In6 Pd2 Rh1 [P-3m1], (11-20) facet, film 8.9 angstroms in thickness | hybrid DFT (HSE06) (remark: doubtful) | N(E) within ~0.2 eV of E_F 0.417 states/eV per atom
Cd1 Mg2 O5 Zn2 [C2], neutral Zn monovacancy (V_Zn), supercell of 30 atoms | DFT (PBEsol) | theoretical maximum bandgap in the neighbourhood of the Fermi energy 1.480 eV | theoretical electronic gap between occupied and empty levels 0.000 eV